formula	space group	theory	result
RbLuO2	R-3m	r²SCAN, averaged at 300 K	direction-averaged hole mass 1.87 m_0
lead metatantalate (PbTa2O6)	P-31m	HSE06 hybrid DFT	volume per atom 15 Å^3/atom